DFT results

Within HSE06, V_O near the interfaces of SiO2 on polar-terminated Al0.25Ga0.75N (amorphous SiO2 on Al0.25Ga0.75N(0001) (metal polarity), interface 1, 4.4 Å into the SiO2, Si coordination 2) (remark: one site in one model; includes a wider rearrangement of the stack; not converged with the cell's size; this method missed its lab check; includes rebonding) is found to have an optical (vertical) defect level for charge 0 → +1, referenced to the valence band edge of Al0.25Ga0.75N of -0.20 eV, a structural relaxation energy after vertical charging, q = 0 to q = +1 of 3.35 eV and a ΔQ (+1/0) of 25.6 amu^½ Å.